First-principles data

BLYP gives CsRbK2BeAs2 (No. 160) a calculated smallest valence-to-conduction band gap at the same k-point of 0.903 eV.
TASK gives CsAgBr2 (R-3m) a calculated smallest valence-to-conduction band gap at the same k-point of 4.235 eV.
PBE0 gives BeZnSeTe (No. 160) a calculated smallest valence-to-conduction band gap at the same k-point of 3.124 eV.
GW (G0W0 from PBE) predicts that Cs2NaTlF6 (Fm-3m) has a calculated smallest valence-to-conduction band gap at the same k-point of 6.585 eV.
DD-r²SCANH predicts that MgHgO2 (No. 166) (at 4 GPa) has a calculated smallest valence-to-conduction band gap at the same k-point of 4.175 eV.
DFT-HSE06 gives HfSTe (No. 186) (remark: doubtful) a calculated smallest valence-to-conduction band gap at the same k-point of 1.136 eV.
LAK gives AlGe2Sb (No. 122) (+1.6% biaxial strain in the (001) plane, other dimensions held) a calculated smallest valence-to-conduction band gap at the same k-point of 0.269 eV.
GW (G0W0 from r²SCAN) predicts that BaYSe2F (P4/mmm) (-3% biaxial strain in the (001) plane) has a calculated smallest valence-to-conduction band gap at the same k-point of 3.270 eV.
DFT-HSE06 gives SrCuAgPbSSe3 (P1) a calculated smallest valence-to-conduction band gap at the same k-point of 0.853 eV.
DFT-PBEsol predicts that Al2PAs (P3m1) has a calculated smallest valence-to-conduction band gap at the same k-point of 1.862 eV.
DFT-r2SCAN gives zirconium(IV) molybdate (ZrMo2O8) (No. 31) (-1% uniaxial strain along [001]) a calculated smallest valence-to-conduction band gap at the same k-point of 3.784 eV.
DFT-HSE06 predicts that Na3WO3F3 (R3) (+2.4% uniaxial strain along [0001]) has a calculated smallest valence-to-conduction band gap at the same k-point of 6.372 eV.